DFT results

At the ωB97X-D3(BJ) level, gaseous SiCl4(PMe3)⁺ (doublet, in loosely held pieces, cation of: tetrachloro(trimethylphosphine)silicon) shows a minimum interatomic separation between Si and Cl of 1.989 angstrom and a Si-P internuclear distance of 3.499 angstrom.

According to r2SCAN+rVV10, a single CH4 molecule on suspended graphene with one H-terminated nanopore (one six-atom ring missing, one H on each of 6 rim atoms) (physisorbed) has an out-of-plane distance of the mass center from the middle plane of the sheet of 2.66 angstrom, a lateral center-of-mass offset from the defect center of 0.02 angstrom, a sum of the net atomic Bader charges in the molecule of 0.00 e, a shortest distance from the molecule's H to the sheet's H of 2.47 Å, a closest H(molecule)···C(sheet) contact of 2.98 angstrom and a longest C-H bond length in the molecule of 1.092 Å.